r²SCAN+rVV10 gives amorphous Ta50Y50 oxide (remark: a learned potential made the glass) a c_v (harmonic, 500 K) of 0.400 J/(g K) and a c_v (harmonic, 600 K) of 0.413 J/(g K).
r2SCAN predicts that amorphous Mo52W25Ni14Co9 (remark: a learned potential made the glass; some cells are partly ordered) has a c_v (harmonic, 500 K) of 0.222 J/(g K) and a c_v (harmonic, 600 K) of 0.223 J/(g K).
r²SCAN+rVV10 predicts that a-As0.5Te0.3Sn0.15Sb0.05 (remark: a learned potential made the glass) has a c_v (harmonic, 500 K) of 0.247 J/(g K) and a c_v (harmonic, 600 K) of 0.248 J/(g K).
r²SCAN+rVV10 predicts that amorphous B51Mg26Si13Ca10 oxide (remark: a learned potential made the glass) has a c_v (harmonic, 500 K) of 1.10 J/(g K) and a c_v (harmonic, 600 K) of 1.18 J/(g K).
r2SCAN predicts that Ti-B metallic glass (30 at.% B, balance Ti) (remark: a learned potential made the glass) has a c_v (harmonic, 500 K) of 0.627 J/(g K) and a c_v (harmonic, 600 K) of 0.641 J/(g K).
r²SCAN+rVV10 predicts that a-Si-C (22 at.% C, balance Si, 2.515 g/cm3) (remark: a learned potential made the glass) has a c_v (harmonic, 500 K) of 0.891 J/(g K) and a c_v (harmonic, 600 K) of 0.925 J/(g K).
r²SCAN+rVV10 predicts that a-Te0.71S0.2Ge0.09 (remark: a learned potential made the glass; the alloy has partly unmixed) has a c_v (harmonic, 100 K) of 0.183 J/(g K), a c_v (harmonic, 150 K) of 0.207 J/(g K), a c_v (harmonic, 200 K) of 0.219 J/(g K), a c_v (harmonic, 250 K) of 0.226 J/(g K), a c_v (harmonic, 300 K) of 0.230 J/(g K) and a c_v (harmonic, 400 K) of 0.234 J/(g K).
r²SCAN+rVV10 gives amorphous Si33As9Te58 (remark: a learned potential made the glass) a c_v (harmonic, 100 K) of 0.178 J/(g K), a c_v (harmonic, 150 K) of 0.213 J/(g K), a c_v (harmonic, 200 K) of 0.234 J/(g K), a c_v (harmonic, 250 K) of 0.247 J/(g K), a c_v (harmonic, 300 K) of 0.255 J/(g K) and a c_v (harmonic, 400 K) of 0.264 J/(g K).
r²SCAN+rVV10 gives amorphous aluminum silicon hafnium zirconium oxynitride (Al0.39Si0.31Hf0.21Zr0.09O0.829N0.651) (remark: a learned potential made the glass) a c_v (harmonic, 100 K) of 0.153 J/(g K), a c_v (harmonic, 150 K) of 0.251 J/(g K), a c_v (harmonic, 200 K) of 0.336 J/(g K), a c_v (harmonic, 250 K) of 0.405 J/(g K), a c_v (harmonic, 300 K) of 0.461 J/(g K) and a c_v (harmonic, 400 K) of 0.540 J/(g K).
r²SCAN+rVV10 predicts that a-Si0.53Al0.4Zr0.07O1.8 (remark: a learned potential made the glass) has a c_v (harmonic, 100 K) of 0.244 J/(g K), a c_v (harmonic, 150 K) of 0.395 J/(g K), a c_v (harmonic, 200 K) of 0.523 J/(g K), a c_v (harmonic, 250 K) of 0.628 J/(g K), a c_v (harmonic, 300 K) of 0.714 J/(g K) and a c_v (harmonic, 400 K) of 0.841 J/(g K).
r²SCAN+rVV10 gives an amorphous solid of 63.3% In2O3, 13.0% SnO2, 23.7% ZnO by moles (remark: a learned potential made the glass) a c_v (harmonic, 500 K) of 0.428 J/(g K) and a c_v (harmonic, 600 K) of 0.439 J/(g K).
r²SCAN+rVV10 predicts that a-In0.7Hf0.3O1.65 (remark: a learned potential made the glass) has a c_v (harmonic, 100 K) of 0.148 J/(g K), a c_v (harmonic, 150 K) of 0.213 J/(g K), a c_v (harmonic, 200 K) of 0.263 J/(g K), a c_v (harmonic, 250 K) of 0.299 J/(g K), a c_v (harmonic, 300 K) of 0.325 J/(g K) and a c_v (harmonic, 400 K) of 0.357 J/(g K).
r²SCAN+rVV10 predicts that amorphous Sb20Ag15As15Se50 (remark: a learned potential made the glass) has a c_v (harmonic, 100 K) of 0.208 J/(g K), a c_v (harmonic, 150 K) of 0.239 J/(g K), a c_v (harmonic, 200 K) of 0.253 J/(g K), a c_v (harmonic, 250 K) of 0.260 J/(g K), a c_v (harmonic, 300 K) of 0.264 J/(g K) and a c_v (harmonic, 400 K) of 0.268 J/(g K).
r²SCAN+rVV10 predicts that amorphous Ti56Zr35Al9 oxide (remark: a learned potential made the glass) has a c_v (harmonic, 500 K) of 0.700 J/(g K) and a c_v (harmonic, 600 K) of 0.727 J/(g K).
r²SCAN+rVV10 predicts that amorphous silicon-boron-nitrogen-hydrogen (36 at.% Si, 21 at.% B, 16 at.% N and 27 at.% H, 2.011 g/cm3) (remark: a learned potential made the glass) has a c_v (harmonic, 100 K) of 0.289 J/(g K), a c_v (harmonic, 150 K) of 0.473 J/(g K), a c_v (harmonic, 200 K) of 0.639 J/(g K), a c_v (harmonic, 250 K) of 0.781 J/(g K), a c_v (harmonic, 300 K) of 0.901 J/(g K) and a c_v (harmonic, 400 K) of 1.08 J/(g K).
r²SCAN+rVV10 predicts that a-Ta0.76La0.24O2.26 (remark: a learned potential made the glass) has a c_v (harmonic, 100 K) of 0.134 J/(g K), a c_v (harmonic, 150 K) of 0.193 J/(g K), a c_v (harmonic, 200 K) of 0.237 J/(g K), a c_v (harmonic, 250 K) of 0.271 J/(g K), a c_v (harmonic, 300 K) of 0.296 J/(g K) and a c_v (harmonic, 400 K) of 0.329 J/(g K).
r2SCAN gives a-Zr0.62N0.38 (remark: a learned potential made the glass; some cells are partly ordered) a c_v (harmonic, 500 K) of 0.377 J/(g K) and a c_v (harmonic, 600 K) of 0.385 J/(g K).
r²SCAN+rVV10 gives a-Al0.6La0.4Ox (remark: a learned potential made the glass) a c_v (harmonic, 100 K) of 0.191 J/(g K), a c_v (harmonic, 150 K) of 0.288 J/(g K), a c_v (harmonic, 200 K) of 0.365 J/(g K), a c_v (harmonic, 250 K) of 0.425 J/(g K), a c_v (harmonic, 300 K) of 0.471 J/(g K) and a c_v (harmonic, 400 K) of 0.532 J/(g K).
r²SCAN+rVV10 predicts that amorphous Si66Al17B17 oxynitride with 54% N (remark: a learned potential made the glass) has a c_v (harmonic, 100 K) of 0.209 J/(g K), a c_v (harmonic, 150 K) of 0.366 J/(g K), a c_v (harmonic, 200 K) of 0.508 J/(g K), a c_v (harmonic, 250 K) of 0.631 J/(g K), a c_v (harmonic, 300 K) of 0.736 J/(g K) and a c_v (harmonic, 400 K) of 0.895 J/(g K).
r²SCAN+rVV10 predicts that glassy HfSiZrON (22.2 at.% Hf, 6.9 at.% Si, 5.5 at.% Zr, 57.5 at.% O and 7.8 at.% N) (remark: a learned potential made the glass) has a c_v (harmonic, 500 K) of 0.381 J/(g K) and a c_v (harmonic, 600 K) of 0.397 J/(g K).
r2SCAN predicts that Ti0.32Zr0.26W0.24B0.18 metallic glass (remark: a learned potential made the glass) has a c_v (harmonic, 500 K) of 0.279 J/(g K) and a c_v (harmonic, 600 K) of 0.283 J/(g K).
r²SCAN+rVV10 gives a-S-Ge (40 at.% Ge, balance S) (remark: a learned potential made the glass) a c_v (harmonic, 500 K) of 0.495 J/(g K) and a c_v (harmonic, 600 K) of 0.501 J/(g K).
r²SCAN+rVV10 gives amorphous Al84La8Si8 oxide (remark: a learned potential made the glass) a c_v (harmonic, 100 K) of 0.211 J/(g K), a c_v (harmonic, 150 K) of 0.358 J/(g K), a c_v (harmonic, 200 K) of 0.487 J/(g K), a c_v (harmonic, 250 K) of 0.594 J/(g K), a c_v (harmonic, 300 K) of 0.679 J/(g K) and a c_v (harmonic, 400 K) of 0.797 J/(g K).
r²SCAN+rVV10 predicts that a-Si0.8Mg0.2O1.8 (remark: a learned potential made the glass) has a c_v (harmonic, 500 K) of 0.988 J/(g K) and a c_v (harmonic, 600 K) of 1.05 J/(g K).